Computed values

CCSD(T)//ωB97X-D3(BJ) gives the gas-phase dissociative electron attachment e⁻ + GaH2(NEt2) → GaH(NEt2) + H⁻ (remark: not checked against measurements) a 0 K thermochemical threshold energy of 2.78 eV.
B2GP-PLYP-D3(BJ)//ωB97X-D3(BJ) predicts that the gas-phase ion-pair formation e⁻ + BeS → Be⁺ + S⁻ + e⁻ (remark: not checked against measurements) has a 0 K thermochemical threshold energy of 10.22 eV.
PBE0-D3(BJ)//ωB97X-D3(BJ) predicts that the gas-phase EI fragmentation pathway LaI2(OH) + e⁻ → [LaI2]⁺ + OH + 2e⁻ (remark: not checked against measurements) has a 0 K thermochemical threshold energy of 11.27 eV.
r²SCAN-D4//ωB97X-D3(BJ) gives the electron-induced loss of a singly charged chlorine cation from gas-phase Si2HCl5 leaving neutral SiCl3SiHCl and 2 free electrons (parent molecule: pentachlorodisilane) (remark: not checked against measurements) a 0 K thermochemical threshold energy of 17.51 eV.
r²SCAN-D4//ωB97X-D3(BJ) gives the gas-phase ion-pair formation e⁻ + HfCp2(OMe) → HfCp2⁺ + OCH3⁻ + e⁻ (remark: not checked against measurements) a 0 K thermochemical threshold energy of 8.88 eV.
PBE0-D3(BJ)//ωB97X-D3(BJ) predicts that the gas-phase dissociative electron attachment e⁻ + TaPhF4 → TaPhF3 + F⁻ (remark: not checked against measurements) has a 0 K thermochemical threshold energy of 2.78 eV.
ωB97M-V//ωB97X-D3(BJ) predicts that the gas-phase dissociative ionization e⁻ + NH2I → NH2 + I⁺ + 2 e⁻ (remark: not checked against measurements) has a 0 K thermochemical threshold energy of 12.08 eV.
B2GP-PLYP-D3(BJ)//ωB97X-D3(BJ) gives the gas-phase DEA pathway of Bi(SiH3)3 with Bi(SiH3)2⁻ as the ionic fragment and SiH3 as the neutral fragment (remark: not checked against measurements) a 0 K thermochemical threshold energy of 0.46 eV.
r²SCAN-D4//ωB97X-D3(BJ) predicts that the gas-phase dissociative electron attachment e⁻ + In(O)Me → InO⁻ + CH3 (remark: not checked against measurements) has a 0 K thermochemical threshold energy of -0.09 eV.
PBE0-D3(BJ)//ωB97X-D3(BJ) gives the gas-phase ion-pair formation e⁻ + MoO2Me → MoO2⁻ + CH3⁺ + e⁻ (remark: not checked against measurements) a 0 K thermochemical threshold energy of 10.90 eV.
PBE0-D3(BJ)//ωB97X-D3(BJ) gives the gas-phase dissociative ionization e⁻ + BHI → BI⁺ + H + 2 e⁻ (remark: not checked against measurements) a 0 K thermochemical threshold energy of 12.12 eV.
B2GP-PLYP-D3(BJ)//ωB97X-D3(BJ) gives the gas-phase dissociative electron attachment e⁻ + ClF3 → ClF2⁻ + F (remark: not checked against measurements) a 0 K thermochemical threshold energy of -2.89 eV.
PBE0-D3(BJ)//ωB97X-D3(BJ) gives the OH⁻ + La DEA channel of gaseous La(OH) (remark: not checked against measurements; an atom's spin-orbit lowering may be too small) a 0 K thermochemical threshold energy of 3.63 eV.
CCSD(T)//ωB97X-D3(BJ) gives the dipolar dissociation (DD) channel e⁻ + TiBr2 → Br⁻ + [TiBr]⁺ + e⁻ (gas phase) (remark: not checked against measurements) a 0 K thermochemical threshold energy of 8.22 eV.
ωB97M-V//ωB97X-D3(BJ) predicts that the gas-phase ion-pair formation e⁻ + RhMe(CO)3 → Rh(CO)3⁺ + CH3⁻ + e⁻ (remark: not checked against measurements) has a 0 K thermochemical threshold energy of 9.63 eV.
ωB97M-V//ωB97X-D3(BJ) gives the gas-phase dissociative ionization e⁻ + InCl(OtBu) → In(OtBu) + Cl⁺ + 2 e⁻ (remark: not checked against measurements) a 0 K thermochemical threshold energy of 15.05 eV.
r²SCAN-D4//ωB97X-D3(BJ) predicts that the gas-phase electron-impact dissociative ionization NSi2H6 + e⁻ → SiH3⁺ + SiH3N + 2e⁻ (parent molecule: disilylaminyl radical) (remark: not checked against measurements) has a 0 K thermochemical threshold energy of 12.28 eV.
PBE0-D3(BJ)//ωB97X-D3(BJ) gives fragmentation of a free Mo(NH3) molecule into NH3⁺ + Mo⁻ by inelastic electron scattering (remark: not checked against measurements; a ground state's spin is unsure) a 0 K thermochemical threshold energy of 9.91 eV.
r²SCAN-D4//ωB97X-D3(BJ) predicts that the gas-phase ion-pair formation e⁻ + MoO2(NMe2) → MoO(NMe2)⁺ + O⁻ + e⁻ (remark: not checked against measurements) has a 0 K thermochemical threshold energy of 12.60 eV.
r²SCAN-D4//ωB97X-D3(BJ) predicts that the gas-phase ion-pair formation e⁻ + Rh(hfac)(cod) → Rh(cod)⁺ + hfac⁻ + e⁻ (cod: 1,5-cyclooctadiene, hfac: hexafluoroacetylacetonato) (remark: not checked against measurements) has a 0 K thermochemical threshold energy of 6.73 eV.
ωB97M-V//ωB97X-D3(BJ) gives the gas-phase dissociative ionization e⁻ + HfF(NMe2)2 → HfF(NMe2) + NMe2⁺ + 2 e⁻ (remark: not checked against measurements; a ground state's spin is unsure; the ion is taken intact, though it has a lower isomer) a 0 K thermochemical threshold energy of 12.54 eV.
B2GP-PLYP-D3(BJ)//ωB97X-D3(BJ) predicts that Cl-atom loss on electron ionization of gaseous SeCl(SH) (products: Se(SH)⁺ + Cl + 2 e⁻) (remark: not checked against measurements; a ground state's spin is unsure) has a 0 K thermochemical threshold energy of 11.35 eV.
r²SCAN-D4//ωB97X-D3(BJ) predicts that the electron-induced loss of a singly charged chlorine cation from gas-phase HfCl2(NH3) leaving neutral HfCl(NH3) and 2 free electrons (remark: not checked against measurements) has a 0 K thermochemical threshold energy of 18.17 eV.
CCSD(T)//ωB97X-D3(BJ) gives the gas-phase dissociative ionization e⁻ + MoO2Cl(OMe) → MoOCl(OMe)⁺ + O + 2 e⁻ (remark: not checked against measurements; some of this molecule's thresholds have a large triples correction) a 0 K thermochemical threshold energy of 14.56 eV.
PBE0-D3(BJ)//ωB97X-D3(BJ) gives the dipolar dissociation (DD) channel e⁻ + TaCl2Br → Br⁻ + [TaCl2]⁺ + e⁻ (gas phase) (remark: not checked against measurements; a ground state's spin is unsure) a 0 K thermochemical threshold energy of 8.56 eV.
ωB97M-V//ωB97X-D3(BJ) gives electron-attachment-induced dissociation of gaseous VCl into Cl⁻ and a neutral vanadium atom (remark: not checked against measurements; a ground state's spin is unsure) a 0 K thermochemical threshold energy of 0.69 eV.
PBE0-D3(BJ)//ωB97X-D3(BJ) predicts that the gas-phase DEA pathway of RuF(CO)3 with RuF(CO)2⁻ as the ionic fragment and CO as the neutral fragment (remark: not checked against measurements) has a 0 K thermochemical threshold energy of -1.32 eV.
ωB97M-V//ωB97X-D3(BJ) gives the gas-phase dissociative ionization e⁻ + tBuOH → tBu + OH⁺ + 2 e⁻ (parent molecule: tert-butanol) a 0 K thermochemical threshold energy of 17.01 eV.
ωB97M-V//ωB97X-D3(BJ) gives the gas-phase dissociative electron attachment e⁻ + MgCl(NMe2) → Mg(NMe2)⁻ + Cl (remark: not checked against measurements) a 0 K thermochemical threshold energy of 3.68 eV.
r²SCAN-D4//ωB97X-D3(BJ) gives the gas-phase ion-pair formation e⁻ + GeMe3(NHtBu) → GeMe2(NHtBu)⁺ + CH3⁻ + e⁻ (remark: not checked against measurements) a 0 K thermochemical threshold energy of 8.86 eV.
PBE0-D3(BJ)//ωB97X-D3(BJ) gives the electron-induced loss of a singly charged hydrogen cation from gas-phase SiH3(OH) leaving neutral SiH2(OH) and 2 free electrons (remark: not checked against measurements) a 0 K thermochemical threshold energy of 17.36 eV.
CCSD(T)//ωB97X-D3(BJ) gives the gas-phase dissociative ionization e⁻ + MgMe(OH) → Mg(OH)⁺ + CH3 + 2 e⁻ (remark: not checked against measurements) a 0 K thermochemical threshold energy of 10.12 eV.